DFT results

Q: What does hybrid DFT (HSE06) give for rhombohedral ordered Sc$_{0.5}$In$_{0.25}$Al$_{0.25}$N (R$\bar{3}$m) (+1.5% biaxial strain in the (0001) plane)?
A: The theoretical VBM–CBM gap is 2.54 eV.

Q: What does DFT-PBEsol give for tetragonal HfTa$_{2}$W$_{3}$C$_{6}$ (P4mm)?
A: The theoretical VBM–CBM gap is 0.00 eV.

Task: estimate the hybrid DFT (HSE06) result for monoclinic La$_{2}$PdZn$_{2}$ (C2/m).
Answer: theoretical VBM–CBM gap 0.00 eV

Task: estimate the HSE12 result for tetragonal Cs$_{2}$HgF$_{5}$ (P4/mmm).
Answer: theoretical VBM–CBM gap 0.00 eV

Q: What does QSGW give for rhombohedral B$_{2}$NP (R3m) (+3% biaxial strain in the (10-10) plane)?
A: The theoretical VBM–CBM gap is 1.01 eV.

Task: estimate the N12 result for rhombohedral ordered In$_{0.4}$Ga$_{0.6}$As$_{0.6}$Sb$_{0.4}$ (R3m).
Answer: theoretical VBM–CBM gap 0.00 eV

Task: estimate the HSE06+D3(BJ) result for orthorhombic tellurium (Fmmm).
Answer: theoretical VBM–CBM gap 0.00 eV
In the lab, Te (hexagonal, P3121) shows a band gap of 0.33 eV.

Task: estimate the DFT (r2SCAN) result for tetragonal Ca$_{4}$CdTe$_{5}$ (I4/mmm).
Answer: theoretical VBM–CBM gap 1.02 eV

Q: What does GW (G0W0@HSE06) give for stannite Cu$_{2}$ZnSiTe$_{4}$ (at 3 GPa)?
A: The theoretical VBM–CBM gap is 1.19 eV.
In experiments on Cu2ZnSiTe4 (tetragonal, I-42m) at ambient pressure, the band gap is 1.47 eV.

Task: estimate the WC result for cubic ordered Ca$_{3}$In$_{0.5}$Ga$_{0.5}$O (Fm$\bar{3}$m) (at 2 GPa).
Answer: theoretical VBM–CBM gap 0.00 eV

Q: What does DFT-PBEsol give for trigonal MoCdInF$_{6}$ (P312)?
A: The theoretical VBM–CBM gap is 0.95 eV.

Q: What does hybrid DFT (HSE06) give for tetragonal InCu$_{2}$PSe$_{4}$ (I$\bar{4}$2m)?
A: The theoretical VBM–CBM gap is 0.51 eV.

Task: estimate the DFT (LDA) result for orthorhombic YSc$_{6}$GaN$_{8}$ (Cmmm) (remark: doubtful: the gap is so narrow that the bands may be crossed or inverted).
Answer: theoretical VBM–CBM gap 0.14 eV

Task: estimate the DFT-PBEsol result for tetragonal SrAgLiSi$_{2}$ (I$\bar{4}$m2).
Answer: theoretical VBM–CBM gap 0.00 eV

Q: What does DD-r2SCANH give for HfSiO4 (I41/amd)?
A: The theoretical VBM–CBM gap is 8.42 eV.
Experimentally, HfSiO4 (amorphous) has a band gap of 6.0 eV.

Q: What does DD-RSH-CAM give for SrLu2O4 (Fd-3m)?
A: The theoretical VBM–CBM gap is 6.55 eV.

Task: estimate the HISS result for trigonal Th$_{2}$NBiO (P3m1).
Answer: theoretical VBM–CBM gap 0.00 eV

Task: estimate the HISS result for InGa3Al4As8 (R3m).
Answer: theoretical VBM–CBM gap 1.82 eV

Q: What does r2SCAN+rVV10 give for trigonal Sn$_{3}$Ge$_{8}$Pb (P3m1)?
A: The theoretical VBM–CBM gap is 0.00 eV.

Q: What does DFT (LDA) give for orthorhombic BAl$_{3}$P$_{3}$As (Pmm2)?
A: The theoretical VBM–CBM gap is 0.60 eV.

Q: What does DFT-PBEsol give for rhombohedral CsCu$_{2}$BiCl$_{6}$ (R$\bar{3}$) (-2% uniaxial strain along [0001])?
A: The theoretical VBM–CBM gap is 2.05 eV.

Task: estimate the HSE12s result for Nb3Ru6InGa2 (Immm) (remark: doubtful).
Answer: theoretical VBM–CBM gap 0.25 eV

Task: estimate the hybrid DFT (HSE06) result for orthorhombic WRuIrRh (Pmmm) (on the lattice of WRuIrCo).
Answer: theoretical VBM–CBM gap 0.00 eV

Q: What does hybrid DFT (HSE06) give for rhombohedral CaAuAl$_{4}$Ge$_{2}$ (R$\bar{3}$m)?
A: The theoretical VBM–CBM gap is 0.00 eV.

Task: estimate the DFT-PBEsol result for hexagonal SrMg$_{2}$Ag$_{3}$ (P6/mmm).
Answer: theoretical VBM–CBM gap 0.00 eV

Q: What does GLLB-SC give for Zn2CdHgS3Se (Pm) (-2.4% biaxial strain in the (001) plane)?
A: The theoretical VBM–CBM gap is 1.36 eV.

Q: What does DFT (LDA) give for orthorhombic SrYAl$_{2}$ (Amm2) (on the lattice of SrCaAl2)?
A: The theoretical VBM–CBM gap is 0.00 eV.

Task: estimate the LAK result for Sr3CaO4 (Pm-3m).
Answer: theoretical VBM–CBM gap 3.89 eV

Task: estimate the hybrid DFT (HSE06) result for monoclinic CdSn$_{2}$I$_{6}$ (C2/m) (+0.5% uniaxial strain along [100]).
Answer: theoretical VBM–CBM gap 2.21 eV

Q: What does DFT-PBEsol give for CaMg2Te3 (Cmcm)?
A: The theoretical VBM–CBM gap is 1.48 eV.

Q: What does SG4 give for rhombohedral ordered Ge$_{0.25}$Si$_{0.75}$ (R$\bar{3}$) (+1% uniaxial strain along [0001])?
A: The theoretical VBM–CBM gap is 0.00 eV.

Q: What does DFT (LDA) give for rhombohedral AlBN$_{2}$ (R3m) (at 1.5 GPa)?
A: The theoretical VBM–CBM gap is 3.16 eV.